Calculated properties

Cu2ZnO4 (copper zinc oxide) in I41/a, no. 88, +2.4% biaxial strain in the (001) plane by DFT-PBEsol -> average electron effective mass 2.28 mₑ
RhTeCl in C2/m, no. 12, +3.6% shear strain between [001] and [010] by HSE06+D3 (remark: doubtful) -> average electron effective mass 0.45 mₑ
C4H9N in P21/c, no. 14, +6.75% shear strain between [100] and [010] by HSE06+D3 (remark: doubtful: the cell may not be fully relaxed) -> average electron effective mass 1.28 mₑ
Rb3PoF in Pm-3m, no. 221 by mBEEF -> average electron effective mass 0.25 mₑ
ordered Sn0.5Ge0.5S0.5Se0.5 in Pm, no. 6, +1.5% shear strain between [100] and [001] by DFT-HSE06 -> average electron effective mass 0.29 mₑ
PbAg2GeO4 in I222, no. 23, at 8 GPa by DFT-PBEsol -> average electron effective mass 0.73 mₑ
C4H6O2S2 in P-1, no. 2 by r²SCAN+D3(BJ) (remark: doubtful) -> average electron effective mass 3.93 mₑ
CsIF in I4/mmm, no. 139 by DFT-PBEsol -> average electron effective mass 0.86 mₑ
GeSe2 in P41212, no. 92, +4.5% shear strain between [100] and [001] by DFT-PBEsol -> average electron effective mass 0.57 mₑ
Li2AgF3 (lithium silver fluoride) in P-3m1, no. 164, at 4.5 GPa by AM05 -> average electron effective mass 1.07 mₑ
Ba5TaSb3O15 in P3m1, no. 156, on the lattice of Sr5TaSb3O15 by DFT-PBEsol -> average electron effective mass 0.44 mₑ
CsS3Br in R3m, no. 160 by DFT-PBEsol -> average electron effective mass 1.66 mₑ
ordered WS0.75Se1.25 in Pm, no. 6, +1.6% biaxial strain in the (001) plane by rev-vdW-DF2 (remark: doubtful) -> average electron effective mass 0.48 mₑ
Mg2SiGeO6 in P1 by DFT-r2SCAN -> average electron effective mass 0.44 mₑ
ZnInAlSeTe3 in P1 by AK13 -> average electron effective mass 0.49 mₑ
La2CF2 in R-3m, no. 166 by TASK -> average electron effective mass 0.63 mₑ